- K2NiF4-type Ca<sub>2</sub>SiO<sub>4</sub>, +2% biaxial strain in the (100) plane: hybrid DFT (HSE06) calculated minimum direct band gap 6.881 eV, E(ε) − E(0) 7.857 meV atom⁻¹, direction-averaged in-plane stress σ<sub>ip</sub> (positive for tension) 6.053 GPa
- rubidium zinc chloride (Rb<sub>2</sub>ZnCl<sub>4</sub>) (I4/mmm, no. 139): hybrid DFT (HSE06) calculated minimum direct band gap 5.058 eV
- zinc-blende Sn<sub>0.5</sub>Ge<sub>0.5</sub>, +1.5% biaxial strain in the (001) plane: hybrid DFT (HSE06) (remark: doubtful) calculated minimum direct band gap 0.203 eV
- YScAlN3 (P3m1), +1.6% uniaxial strain along [1-100]: SCAN0 calculated minimum direct band gap 3.637 eV
- LuTiNO<sub>2</sub> (I2<sub>1</sub>2<sub>1</sub>2<sub>1</sub>, no. 24): SCAN0 calculated minimum direct band gap 3.769 eV
- ordered ZnSe<sub>0.5</sub>Te<sub>0.5</sub> (P-4m2, no. 115), +1% uniaxial strain along [001]: r2SCAN+D3(BJ) calculated minimum direct band gap 1.495 eV [experiment: unstrained ZnSe0.5Te0.5 (alloy, F-43m): band gap 2.12 eV]
- NaHg2GaTe4 (I-42m): hybrid DFT (HSE06) calculated minimum direct band gap 0.829 eV, reciprocal of the direction-averaged inverse hole effective mass 0.204 m_e
- calcite (CaCO<sub>3</sub>): DFT (PBEsol) calculated minimum direct band gap 5.097 eV